First-principles data

Crystal  Space group  System  Method  Remark  Result
migration of CH₃CH(CH₂)CH₃ from adsorbed Al(CH₃CH(CH₂)CH₃)(acac) onto the Al/Ir-terminated IrAl(110) surface to leave adsorbed Al(acac)  -  acac: acetylacetonate  optB88-vdW//rev-vdW-DF2  this method puts whole depositions too far uphill  reaction energy relative to isolated adsorbed species, without coadsorbate interactions 0.21 eV
AlMe3 adsorbed on Ge(111), with one Cl on each top Ge atom  -  coverage 0.80 per nm², intact  r²SCAN+rVV10  -  sum of the net atomic Bader charges over the adsorbate 0.01 e; E_vac(after adsorption) − E_vac(before adsorption) 0.05 eV
short-circuited Pt(111)/wurtzite Al₀.₆₇Sc₀.₃₃N(0001)/Pt(111) capacitor  -  8 cation planes thick, ordered alloy with zigzag chains of the rarer cation, fcc Pt strained to fit the film, abrupt single-domain model, with 1/3 N removed and 1/3 O added for each outermost cation at its top interface  TASK on r²SCAN+rVV10 geometries  not checked against measurements; such voltages were far off in lab checks, mostly with the wrong sign  built-in potential at zero displacement field (top minus bottom electron barrier) -0.31 V
hexagonal gallium(III) nitride  -  N vacancy adjacent to Sn replacing Ga, spin-polarized, total moment 1 μB at charge state +1 and 0 μB at charge state 0  DFT-r2SCAN  such energies were too low in their lab check  E_abs for electron photoemission to the conduction band from q = 0 (vertical) 1.06 eV; vertical optical emission energy, defect to valence band, charge 0 before capture 1.31 eV
reaction Si(NH₂)₃(NHBH₂) + H₃PO₄ → BH₂(NH₂) + Si(NH₂)₃(OP(O)(OH)₂) in water  -  undissociated solutes at 1 mol L⁻¹ in pure water, no explicit solvent molecules  r²SCAN-D4/SMD//B3LYP-D4  checked against only a few measurements  Gibbs free energy of reaction at 25 °C -97.8 kJ/mol
the gas-phase dissociative electron attachment e⁻ + IrOF3 → IrF3 + O⁻  -  -  ωB97M-V//ωB97X-D3(BJ)  not checked against measurements; unsure, as CCSD(T) disagrees  thermodynamic energy threshold E_thr at 0 K 2.23 eV
surface reaction cyclo[CCCH₂CH₂CCCH₂CH₂](ads) → cyclo[CCCH₂CH₂CCCH₂CH](ads) + H(ads) on Ir(211)  -  -  RPBE//rev-vdW-DF2  -  forward activation barrier from the adsorbed reactant 0.67 eV
gaseous Hf(OC6H5)(CH3O)(MeCp)(CH3)  -  -  ωB97X-D3(BJ)  -  magnitude of the dipole moment 2.22 D
a-InGaZnO₄  -  O atom (bonded to 2 In and 1 Zn; 3.20 Å from the defect) at interstitial H (charge +1; as a hydroxyl; nearest metals In at 2.5 Å, In at 2.7 Å, In at 2.7 Å, Ga at 2.7 Å and Ga at 2.8 Å)  DFT-r2SCAN  such values missed their lab check; a learned potential made the glass  ¹⁷O QCC (C_Q) 6.14 MHz; asymmetry parameter η of the electric field gradient tensor 0.17
cubic gallium(III) arsenide  -  Pb replacing Ga, defects of charge +1 at 1 × 10²⁰ cm⁻³, no scattering by free electrons or holes  r²SCAN + T-matrix and Boltzmann transport  this method missed its lab check on dopants that give free carriers  phonon thermal conductivity at 300 K with the defect's mass mismatch but unchanged force constants 25.0 W/(m·K)
Pt2B  P63/mmc  -  r²SCAN+rVV10//rev-vdW-DF2  not checked against measurements  formation energy from the elements -0.2 eV/atom
amorphous Ta₂O₅ with 4.7 OH per 100 Å² of surface  -  reaction C5H7O2* + H* → Hacac at a full inhibitor layer of acetylacetone (enol) (bound by Hacac + OH* → C5H7O2* + H2O; 3.1 per nm²), 1.27 nm² supercell  HSE06-D3(BJ)//r²SCAN+rVV10  r2SCAN+rVV10 missed its lab check on layers' densities and losses; one patch of a glass that a learned potential made; other bonds change too; the gaseous product is hardly bound there; the slab has a lower form  reaction energy to the adsorbed products 1.10 eV
an adlayer of OH on Hf/N-terminated HfN(100)  -  1.03 nm² cell  RPBE//rev-vdW-DF2  not checked against measurements; the surface itself rearranges; lies above a mixture of thinner and denser layers in rev-vdW-DF2; the program warned about an electronic state  ΔE_f per adsorbate at 10.7 nm^-2 vs. H₂O(g) and H₂(g), mean -1.36 eV
gas-phase reaction Ga(acac) + H2O → Ga(OH) + Hacac  -  acac: acetylacetonato  PBE0-D3(BJ)//ωB97M-V  not checked against measurements; the saddle lies below the separated products; the barrier from the reactants' complex may be much higher  H_TS − ΣH(separated reactants) at 298 K, one step 8.2 kJ/mol
amorphous In-Ga-Zn-O (In:Ga:Zn = 3:1:2)  -  O atom (bonded to 2 In and 1 Ga; 2.91 Å from the defect) at an O vacancy holding one H (charge -1; as H on metal; the missing O was bonded to 4 In; nearest metals In at 1.9 Å, In at 2.0 Å, In at 2.3 Å, In at 2.3 Å and Ga at 3.5 Å)  DFT-r2SCAN  such values missed their lab check; a learned potential made the glass; metals trap two of the electrons, and in HSE06 such forms are almost never as stable as charge +1  ¹⁷O QCC (C_Q) 5.36 MHz; asymmetry parameter η of the electric field gradient tensor 0.38
electron-attachment-induced cleavage of vapor-phase SiF₃(OCH₂CF₃) into neutral SiF₂(OCH₂CF₃) and the atomic fluorine anion  -  -  r²SCAN-D4//ωB97X-D3(BJ)  not checked against measurements  thermodynamic energy threshold E_thr at 0 K 3.54 eV
MoO(CH3)Cl3 adsorbed on Mo(111)  -  -  RPBE//rev-vdW-DF2  the same calculation in rev-vdW-DF2 missed its lab check; some starts fell apart, so it may be short-lived  formation energy (reference states: Mo(s), CH₄(g), HCl(g), H₂O(g), H₂(g)) -3.94 eV
CH₃C(C)C(C)(CH₃)O(a) → CH₃C(C)C(CH₃)O(a) + C(a) on the ruthenium (0001) surface  -  -  optB88-vdW//rev-vdW-DF2  not checked against measurements  reaction energy relative to isolated adsorbed species, without coadsorbate interactions -0.62 eV
gaseous Ir(iPr-amd)(cod)  -  cod: 1,5-cyclooctadiene, iPr-amd: N,N'-diisopropylacetamidinato  PBE0-D3(BJ)  -  r(Ir-N) between the central atom and the ligand 2.084 Å; r_min(Ir–C), centre to ligand 2.088 Å; maximum centre–ligand Ir–C bond distance 2.116 Å; partial charge on the central Ir from IAO population analysis 0.66 e; QTAIM charge on the central Ir 0.70 e
elementary step CH₂CH* + * → C₂H₂* + H* on NbSi₂(101̄2) with Si termination  -  -  r²SCAN+rVV10//rev-vdW-DF2  not checked against measurements  reaction energy relative to isolated adsorbed species, without coadsorbate interactions -0.14 eV
fragmentation of an isolated SiH₂(OSiH₃) molecule into SiH₂⁻ and SiH₃O upon electron attachment  -  -  CCSD(T)//ωB97X-D3(BJ)  not checked against measurements  thermodynamic energy threshold E_thr at 0 K 3.44 eV
WP2  Cmc21  r2SCAN structure, axes a < c < b  DFT-r2SCAN  -  G/A (ballistic) across (111) 0.189 ×10¹⁵ S/m²
α-quartz silicon dioxide  P3₂21, No. 154  Si vacancy adjacent to Zr replacing Si, charge -1, spin 1/2, about C1 symmetry, nucleus: Si with 4 O at 1.59 to 1.71 Å, 2.43 Å from the atom with the most spin  r²SCAN on HSE06 geometries  -  Voronoi spin population of the atom 0.004 electrons
isolated neutral Cr–Ir atom pair  -  lowest-energy state found, classical scattering from the repulsive branch, Cr incident on Ir at rest, as a function of laboratory energy  scalar-relativistic r²SCAN  not checked against measurements  S_n at 127 eV 170 eV Å²; S_n at 381 eV 339 eV Å²; S_n at 1271 eV 660 eV Å²; S_n at 3812 eV 1090 eV Å²
m-hafnia  -  interstitial Ru, in the lowest-energy configuration along its migration path  DFT-r2SCAN  not checked against measurements  relaxation volume for q = +1, E_F at the VBM 9.7 Å3; relaxation volume ΔV_rel of the +1 charge state, Fermi energy at the conduction band edge 10.5 Å3
SiICH₃* dissociation to SiCH₃* + I* over the hexagonal MoSi₂(101̄1) surface with Si termination  -  -  harmonic transition-state theory on optB88-vdW//rev-vdW-DF2  the same calculation in rev-vdW-DF2 missed its lab check on barriers  log10 of the forward rate constant in s⁻¹ at 200 °C 9.2; log10 of the forward rate constant in s⁻¹ at 300 °C 9.8; log10 of the forward rate constant in s⁻¹ at 400 °C 10.3
TaBe3  R-3m  r2SCAN structure  HSE06 + Boltzmann transport with a constant relaxation time  the same calculation in r2SCAN missed its lab check on Hall coefficients for a constant mean free path; the mean Hall coefficient's sign depends on the scattering that is assumed  ordinary low-field Hall coefficient R_H for B ∥ a at 295 K (negative for electrons) 3.96 ×10⁻¹⁰ m³/C; weak-field ordinary Hall constant at 295 K for a c-axis field (positive if hole-like) -1.72 ×10⁻¹⁰ m³/C; ordinary Hall effect (OHE) coefficient averaged over orientations at 295 K (weak field, negative for electrons) 2.07 ×10⁻¹⁰ m³/C
β-Ga2O3  C2/m  N on O's site, threefold (two tetrahedral Ga neighbors) O site, charge +1, N relaxed off the site, no free-carrier scattering, 1e20 defects/cm³  HSE06 (partly with r²SCAN force constants) + T-matrix and Boltzmann transport  the same calculation in r2SCAN missed its lab check on dopants that give free carriers; the longest shear waves are probably too slow  average inverse relaxation time for phonon-defect scattering at 1 THz (mass term only) 5.9e-05 ns⁻¹
the gas-phase ion-pair formation e⁻ + CF2=CFCH=CH2 → CH2CHCFCF⁺ (rearranged) + F⁻ + e⁻  -  parent molecule: 1,1,2-trifluoro-1,3-butadiene  ωB97M-V//ωB97X-D3(BJ)  not checked against measurements  thermodynamic energy threshold E_thr at 0 K 9.02 eV
the Al vacancy on Al-terminated CsCl-type RhAl(210)  -  ideal cut, lowest-energy termination  PBEsol + transition-state theory with r²SCAN vibrations  the same calculation in r2SCAN missed its lab check on pure metals' adatoms  log10 of the defect diffusivity along [001] in cm²/s at 300 °C -12.8; common logarithm of the surface mass-transport product δD (cm³/s) for diffusion along [001] in stoichiometric material at 100 °C -32.1; common logarithm of the surface mass-transport product δD (cm³/s) for diffusion along [001] in stoichiometric material at 300 °C -24.1; common logarithm of the surface mass-transport product δD (cm³/s) for diffusion along [001] in stoichiometric material at 400 °C -21.8
amorphous ternary Ga-Zn-O oxide, Ga:Zn = 1:1 by atom count  -  -  DFT-HSE06  a learned potential made the glass; this method's gaps are too narrow, to judge by measurements; larger cells give narrower gaps  calculated bandgap with tail states included 2.94 eV
interstitial Rh in a-SiCN:H with 39 at.% H  -  charge state q = 0, lowest-energy site per supercell, averaged over supercells  DFT-r2SCAN  not checked against measurements; the glass is a bond-switching model  insertion energy relative to bulk Rh 1.73 eV; solution energy relative to an isolated Rh atom -3.68 eV